Calculated properties

DFT (PBEsol) gives the (001) surface of K2MgH4 [I4/mmm] (13.4 Å film) an ionization potential of 3.6 eV.
r2SCAN meta-GGA gives CoZr₂Si [Pmc2₁] an atomic volume of 17 Å3/atom.